Simulation summary

| Compound | Symmetry | Case | Theory | Remark | Result |
|---|---|---|---|---|---|
| the reaction Ru(CH3C(O)CHC(CH2)O)(acac)2* → Ru(acac)2* + CH3C(O)CHC(CH2)O* on Ru(10-15) | - | acac: acetylacetonate | optB88-vdW//rev-vdW-DF2 | this method puts whole depositions too far uphill | ΔE of reaction with adsorbates at infinite separation -1.01 eV |
| clean Cu(111) surface | - | H2O adsorbed on a full inhibitor layer of pyrrole (bound by pyrrole → C4H4N* + ½ H2; 4.0 per nm²), 1.48 nm² surface unit cell | rev-vdW-DF2//r2SCAN+rVV10 | r2SCAN+rVV10 missed its lab check on layers' densities and losses; includes a rearrangement of the surface | molecular adsorption energy (negative if bound) -0.35 eV |
| the gas-phase dissociative electron attachment e⁻ + SnH2(tBu) → SnH2⁻ + tBu | - | - | ωB97M-V//ωB97X-D3(BJ) | not checked against measurements | Eth (thermochemical, 0 K) 0.18 eV |
| diamond cubic Si | Fd-3m | substitutional Ni, N_defect = 1E+20 cm-3, zero defect charge | r2SCAN + T-matrix and Boltzmann transport | this method missed its lab check; the change in the bonds probably reaches beyond the atoms calculated; rough, as its electronic state depends on the k-points; rough, as an atom is too loosely held to be harmonic | kL (T = 300 K, boundary scattering length 20 nm) 11.6 W/(m·K); kL (T = 300 K, boundary scattering length 100 nm) 19.7 W/(m·K); kL (T = 300 K, boundary scattering length 1000 nm) 25.7 W/(m·K) |